Simulation summary

With r²SCAN+rVV10, we obtain for SrGeP2Se6 (P21) a volume of 26.0 Å³ per atom. Calculations on Na$_{4}$HgP$_{2}$ (sodium mercury phosphide) (R$\bar{3}$m, No. 166) (temperature: 300) with Boltzmann equation in PET-MAD (on a structure that the potential relaxed and DFT didn't) yield a free path beyond which half of the heat is carried at 300 K by the Boltzmann equation in a learned potential of 24.9 nm. Calculations on TlC$_{2}$N$_{3}$ (Imm2, No. 44) with r²SCAN+rVV10 yield a theoretical least direct gap of 3.91 eV. Calculations on LiOsAl2 (P4/mmm) with r2SCAN yield a volume of 14.0 Å³ per atom. Calculations on the Mn-Pd-Cu compound MnPd$_{2}$Cu (Fm$\bar{3}$m, No. 225) with r2SCAN yield a largest atomic moment of 4.12 μB, a magnetisation of 0.96 T, a size of the spin polarisation at Fermi level of 10 % and a lead of parallel spins over the best other order of 7 meV per magnetic atom. With r²SCAN+rVV10, we obtain for rubidium dichloroiodide (RbICl$_{2}$) (Pa$\bar{3}$, No. 205) a theoretical least direct gap of 2.75 eV. Calculations on HfSe$_{2}$I$_{2}$ (C2/m, No. 12) with r²SCAN+rVV10 yield a net moment of 0.00 μB per atom. Calculations on KBeBO$_{3}$ (P6$_{3}$/m, No. 176) with r²SCAN+rVV10 yield an energy of formation of -2.62 eV per atom. Calculations on RbErO$_{2}$ (rubidium erbium oxide) (R$\bar{3}$m, No. 166) with PBEsol yield a rise of pressure for each kelvin at fixed volume and 300 K by PBEsol of 3.49 MPa/K. Calculations on Ba2MgAl3 (R-3m) with r2SCAN yield a share of sunlight that a flat surface absorbs of 38 %, a plasmonic quality −ε1/ε2 at 555 nm of 0.32, a reflectance at 555 nm of 59 %, a transmittance of daylight through a film 10 nm thick of 25 %, a contrast of the reflectance between polarisations at 555 nm of 1 points and a ratio of the second-greatest to the greatest of the three principal plasma energies of 1. Calculations on Bi$_{2}$ZrS$_{5}$ (bismuth zirconium sulfide) (C2/m, No. 12) with r²SCAN+rVV10 yield a volume of 27.1 Å³ per atom. Calculations on BiBeO2F (P4mm) with r²SCAN, at 0 K, by one route yield a spontaneous polarisation of 165.3 μC/cm².